r2SCAN meta-GGA run on monoclinic Pd6Ca2Sb [No. 12], (100) slab finished: surface energy γ = 1.18 J/m^2
r2SCAN+rVV10 run on orthorhombic Pt2ScSi [No. 63], (110) slab finished: surface energy γ = 2.10 J/m^2
r2SCAN meta-GGA run on tetragonal Co4ZrSc5 [No. 123], (001) slab finished: surface energy γ = 1.35 J/m^2
r2SCAN+rVV10 run on β-V2Zn2O7 [No. 12], (010) slab finished: surface energy γ = 0.81 J/m^2
r2SCAN+rVV10 run on trigonal GaSrGeH [No. 156], (11-20) slab finished: surface energy γ = 0.99 J/m^2
r2SCAN meta-GGA run on hexagonal Fe6MgGe6 [No. 191], (10-11) slab finished: surface energy γ = 1.37 J/m^2
r2SCAN+rVV10 run on C49 HfSi2 [Cmcm], (010) surface finished: surface energy γ = 2.06 J/m^2
r2SCAN meta-GGA run on spinel SnInCuS4 [No. 74], (001) slab finished: surface energy γ = 0.49 J/m^2
r2SCAN meta-GGA run on Hf4CN2 [C2/m], (20-1) surface finished: surface energy γ = 1.75 J/m^2
r2SCAN meta-GGA run on triclinic SnZnCu2SeS3 [No. 1], (110) slab (remark: may be polar) finished: surface energy γ = 0.49 J/m^2
r2SCAN meta-GGA run on rhombohedral Ga3Ni2Ge [No. 160], (0001) slab, without spin polarization finished: surface energy γ = 1.10 J/m^2
r2SCAN+rVV10 run on monoclinic Nb4Ru2PdTe12 [No. 12], (40-1) slab finished: surface energy γ = 0.31 J/m^2